Simulation summary

Q: What does rev-vdW-DF2//r²SCAN+rVV10 give for the reaction Mg-O-H* + Sn(NMe2)4 → Mg-O-Sn(NMe2)3* + HNMe2 (next cycle's ligand exchange; following O-H* + MgCp2 → O-Mg(C5H5)* + CpH and then O-Mg(C5H5)* + H2O → O-Mg(OH)* + CpH; the grafted Mg is bonded to two O and one OH of the surface) on (101) face of α-cristobalite (SiO₂) bearing 4.9 single silanols (≡Si–OH) per square nanometre (cell area 1.63 nm²) (remark: r2SCAN+rVV10 missed its lab check on barriers; a barrierless path may exist; the reference surface relaxed to a lower form; the starting fragment isn't quite the equation's)?
A: The barrier height ΔE‡ referenced to the adsorbed reactant state is 0.26 eV, the E_TS relative to the separated reactants is -1.62 eV, the reverse energy barrier from the product state before desorption is 0.63 eV and the effective activation barrier E_eff (maximum height of any state above any preceding state, desorption included) is 0.96 eV.